According to r2SCAN+U, Er-211 (Er-211) has an electrons per atom (filled shells, Ba 5p) of 5.9, a band centre from the valence band top (filled shells, Ba 5p) of -10.93 eV, an electrons per atom (filled shells, Er 5d) of 1.3, a band centre from the valence band top (filled shells, Er 5d) of -2.75 eV, an electrons per atom (filled shells, Cu 3d) of 9.2 and a band centre from the valence band top (filled shells, Cu 3d) of -3.53 eV.